DFT results

[PBEsol ΔSCF on r2SCAN+rVV10 geometries] Si(100)-(2×1):F with F–Si–Si–F dimers, Cl atom (in AlCl2; bonded to Al; Cl-Al 2.13 Å) of reacted AlCl3 (split into AlCl2F (with F from the slab, on F) and Cl (on Si)), 0.85 nm⁻² coverage (remark: not checked against measurements; other products may be lower): core-level Cl 2p3/2 binding-energy shift (relative to Cl bonded to Al in gaseous AlCl3) = -1.59 eV